Rb2KNaBr4 (space group P2/m) by r2SCAN+rVV10 → ΔH$_{f}$ -1.91 eV/atom
KTl$_{2}$SbCl$_{6}$ (space group R3) by r2SCAN+rVV10 → ΔH$_{f}$ -1.36 eV/atom
intermetallic Ba$_{6}$PtCuAu$_{2}$ (space group R3) by DFT-r2SCAN → ΔH$_{f}$ -0.50 eV/atom
NiPdGe2 (space group P21/m) by DFT-r2SCAN → ΔH$_{f}$ -0.33 eV/atom
Rb2Cu2US4 (space group C2/m) by DFT-r2SCAN → ΔH$_{f}$ -1.30 eV/atom
scandium(III) selenide (Sc$_{2}$Se$_{3}$) (space group R$\bar{3}$m) by r2SCAN+rVV10 → ΔH$_{f}$ -1.91 eV/atom
C18H14N2 (space group Pc) by r2SCAN+rVV10 → ΔH$_{f}$ -0.01 eV/atom
intermetallic Cu$_{3}$Au$_{4}$Ga (space group Cmmm) by DFT-r2SCAN → ΔH$_{f}$ -0.03 eV/atom
MgAl$_{2}$Te$_{4}$ (magnesium aluminum telluride) (space group P$\bar{4}$2m) by r2SCAN+rVV10 → ΔH$_{f}$ -0.67 eV/atom
In2AlCrO6 (space group R3) by r2SCAN+U → ΔH$_{f}$ -2.36 eV/atom
LaAsP (space group P2$_{1}$/c) by DFT-r2SCAN → ΔH$_{f}$ -1.23 eV/atom
ordered K$_{0.5}$Na$_{0.5}$FeBr$_{3}$ (space group C2/c) by r2SCAN+U+rVV10 → ΔH$_{f}$ -1.22 eV/atom
BaEuCu$_{2}$Se$_{2}$F$_{2}$ (space group P4mm) by DFT-r2SCAN → ΔH$_{f}$ -2.22 eV/atom
NaCoCl$_{4}$ (sodium cobalt chloride) (space group P$\bar{1}$) by r2SCAN+U → ΔH$_{f}$ -1.13 eV/atom
LaGdSi$_{2}$I$_{2}$ (space group P3m1) by r2SCAN+rVV10 → ΔH$_{f}$ -1.22 eV/atom
Ru$_{2}$TaSi (ruthenium tantalum silicide) (space group I4/mmm) by DFT-r2SCAN → ΔH$_{f}$ -0.56 eV/atom
AgPuO$_{4}$ (silver plutonium oxide) (space group Cmmm) by DFT-r2SCAN → ΔH$_{f}$ -1.80 eV/atom
Rb2AsF5 (space group Cmcm) by DFT-r2SCAN → ΔH$_{f}$ -2.69 eV/atom
RbK2SbF6 (space group R3) by DFT-r2SCAN → ΔH$_{f}$ -2.80 eV/atom
CaFe2Si2B (space group P4/mmm) by DFT-r2SCAN → ΔH$_{f}$ -0.30 eV/atom
Cr$_{5}$GeB$_{2}$ (space group I4/mcm) by DFT-r2SCAN → ΔH$_{f}$ -0.18 eV/atom
intermetallic Ag$_{2}$Au$_{2}$Zn (space group Cmc2$_{1}$) by DFT-r2SCAN → ΔH$_{f}$ -0.09 eV/atom
Ag2MgInSe4 (space group I-4) by r2SCAN+rVV10 → ΔH$_{f}$ -0.55 eV/atom
Pd$_{8}$SnGe$_{2}$ (palladium tin germanide) (space group Immm) by DFT-r2SCAN → ΔH$_{f}$ -0.45 eV/atom